Co2Pd6Ni in Fmmm, (100) surface, 7.6 Å film | DFT-HSE06 (remark: doubtful: the cells may be in different spin or electronic states, so their differences needn't come from the stated change) | magnetic moment: 0.82 μB per atom
tungsten vanadium tin sulfide (W2VSnS8) in Imm2 | DFT-r2SCAN | N(E) within ~0.4 eV of E_F: 0.211 states/eV per atom | spin polarisation near the Fermi level: 34.32 % | maximum local spin moment: 1.247 μ_B
Ruddlesden–Popper TiPrNaO4(1 0 0) slab, 3.7 Å slab | DFT-r2SCAN | electron affinity χ: 2.34 eV
Sn2S3Se in Cm | r2SCAN+D3(BJ) | average interlayer spacing: 6.034 Å
intermetallic Ti2NbIn(1 1 0) slab in Fm-3m, 11.6 Å slab | MS-PBEl (remark: doubtful: it includes the strain energy of another functional's geometry) | γ_surf: 1.88 J/m²
Ti8CN4 in P-4m2, substitutional W on the Ti site (site 1 of 4), 1/16 substitution | MS-B86bl (remark: doubtful: it includes the strain energy of another functional's geometry) | substitution energy E_sub: 1.83 eV
zirconium tin telluride (ZrSnTe4) in Cmc21, atomically thin sheet, 1L | r2SCAN+D3(BJ) (remark: doubtful: two programs disagree under rev-vdW-DF2) | electron band mass: 0.50 mₑ
LaCu2P2, (10-11) film, about 12 Å thick (on the ordered crystal's own axes), with Gd for the outermost La | DFT-PBEsol | magnetic moment: 0.70 μB per atom
lanthanum palladium oxide (La2PdO2) in I4/mmm, (1 0 0) surface plane, 7.9 Å slab | AM05 | ionization potential: 2.18 eV
mercury zinc telluride (HgZn3Te4) in Cm, (0 1 0) surface plane, 8.7 Å slab | DFT-HSE06 | γ_surf: 0.21 J/m²
Ga2AsSb in I-42d, (110) surface, 8.4 Å film | DFT-r2SCAN | ionization potential: 4.96 eV
BiSnCsI4Br2 in Cc | DFT-r2SCAN (remark: doubtful: it includes the strain energy of another functional's geometry) | formation energy per atom: -1.05 eV atom⁻¹
1T-VS2, substitutional Fe on the vanadium site, with 11.1% iron | r2SCAN+rVV10 (remark: doubtful: the run may have ended in a false, metastable or unconverged electronic or spin state) | N(E) within ~0.4 eV of E_F: 0.291 states/eV per atom | spin polarisation near the Fermi level: 48.51 % | total spin magnetic moment of the cell: 7.986 μ_B | maximum local spin moment: 1.313 μ_B
Ga5InSe2S4 in Cm, substitutional Cl on the Se site (site 2 of 2), 1/6 substitution | r2SCAN+D4 (remark: doubtful: it includes the strain energy of another functional's geometry) | substitution energy E_sub: 1.16 eV
neptunium nickel germanide (NpNi2Ge2) in I4/mmm, (1 0 0) surface plane, 4.0 Å slab | DFT-PBEsol (remark: not the ground state) | mean nearest-neighbor separation: 2.385 Å | height difference between the highest and lowest nuclei in the film: 2.705 Å | minimum atomic pair distance r_min: 2.306 Å
2H-AlCuO2 in P63/mmc, substitutional Ga on the Cu site, 1/8 substitution | DFT-HSE06 (remark: doubtful) | computed largest E_g near the Fermi energy: 0.658 eV
intermetallic Hf5NbFe4(1 1 0) slab in P4/mmm, 8.8 Å slab | DFT-r2SCAN | γ_surf: 2.39 J/m²
intermetallic VRuAg2(1 0 1) slab in P4/nmm, 8.6 Å slab | PET-OMAD-S (machine-learned potential) | γ_surf: 1.94 J/m²
intermetallic Pt2Cu5(0 0 1) slab in C2/c, 6.8 Å slab | MEAM (force field) | γ_surf: 1.86 J/m²
ZnCu2SiS4 in Pmn21, substitutional Pd on the Zn site, 1/4 substitution | DFT-HSE06 | substitution energy E_sub: 2.24 eV
intermetallic Mn8CoNi3Al4 in P-43m | PET-OMat-S (machine-learned potential) | cell volume per atom: 12.0 Å3/atom
mercury lead oxide (HgPbO3) in R-3, (11-20) surface plane, 5.8 Å slab | DFT-r2SCAN | electron affinity χ: 6.04 eV
B1 CaO, substitutional Pd on the Ca site, 1/16 substitution | DFT-PBEsol | total spin magnetic moment of the cell: 2 μ_B | maximum local spin moment: 1.174 μ_B
AlIn3P3Sb in Pm, neutral interstitial Sb, supercell size: 32 atoms | DFT-HSE06 (remark: doubtful: a hybrid seldom loses a moment, so this one has probably kept a false state from its start) | computed largest E_g near the Fermi energy: 0.539 eV | computed gap between the highest occupied and lowest unoccupied levels: 0.000 eV | total spin magnetic moment of the cell: 0.000 μ_B | maximum local spin moment: 0.000 μ_B